| Formula | System | Theory | Remark | Result |
|---|---|---|---|---|
| clean α-Al<sub>2</sub>O<sub>3</sub>(0001) slab | surface Al atom (bonded to 5 O; 1.5 Å below the adsorbate-free surface's top heavy atom; one of 2 alike) beside reacted WCl6 (split into Cl5OW (with O from the slab, on Al) and Cl (on Al)), coverage 0.73 per nm² | PBEsol ΔSCF on r2SCAN+rVV10 geometries | its lab check passed, but had no case like this; its calibration, in a metal, may not carry over; other products may be lower | core-level Al 2p3/2 binding energy (from the vacuum level of the adsorbate-free surface, calibrated to one measured line) 78.49 eV |
| clean (111) surface of aluminum | surface Al atom (bonded to 9 Al, and to F of the adsorbate; 0.2 Å above the adsorbate-free surface's top heavy atom) beside reacted hexafluorobutadiene (split into 2 × F (on Al) and C4F4 (on Al)), coverage 0.91 per nm² | RPBE ΔSCF on r2SCAN+rVV10 geometries | its lab check passed, but had no case like this; other products may be lower | core-level Al 2p3/2 binding energy (from the Fermi level, calibrated to one measured line) 72.88 eV; core-level Al 2p3/2 binding-energy shift (relative to the substrate's own line) 0.23 eV |